{"formula": "clean Cu(110) surface after addition of 11.2 Cl/nm²", "case": "recoil ejection of Cu from the surface, kick along the outward normal to the Cu atom, which has 3 Cu-Cu and 3 Cu-Cl bonds to the surface and lies 0.84 Å below the highest atom, 0.72 nm² cell at 0 K", "xc": "r2SCAN molecular dynamics", "remark": "not checked against measurements", "estimated kinetic energy of outward center-of-mass motion of escaped CuCl for a recoil of 4.862 eV [eV]": 0.12, "estimated kinetic energy of outward center-of-mass motion of escaped CuCl for a recoil of 5.148 eV [eV]": 0.42, "estimated kinetic energy of outward center-of-mass motion of escaped CuCl for a recoil of 6.646 eV [eV]": 1.30, "estimated kinetic energy of outward center-of-mass motion of escaped CuCl for a recoil of 7.51 eV [eV]": 1.35}